Simulation summary

crystal & symmetry & system & method & remark & electron affinity [eV] \\
\hline
MgHg₂SeTe₂(010) & Cm, No. 8 & 6.8-Å-thick slab & PBEsol+D3 & - & 4.03 \\
ordered Rb₀.₄Na₀.₆Br(010) & C2/m, No. 12 & 8.9-Å-thick slab & HSE06 & - & 1.74 \\
Cd₃STe₂(112̄0) & P3m1, No. 156 & 6.6-Å-thick slab & r2SCAN & - & 3.77 \\
Bi₂Se₂Te & - & 2D slab & r2SCAN-L & doubtful & 4.46 \\
MgCd₂Cl₆ & - & neutral Cl vacancy (V_Cl) (next to 3 Cd) in a sheet, 27-site supercell & r2SCAN & doubtful & 4.78 \\
HfGeO₄(101) & I4₁/a, No. 88 & 8.8-Å-thick slab & r2SCAN+rVV10 & - & 2.48 \\
chalcopyrite MgSnSb₂(110) & - & 9.2-Å-thick slab & HISS & - & 4.32 \\
BeZn₃Se₄(112̄0) & R3m, No. 160 & 9.7-Å-thick slab & PBEsol & - & 3.62 \\